With optPBE-vdW, we obtain for magnesium cadmium selenide (MgCdSe2) (Pc) a volume of 27.3 Å³/atom.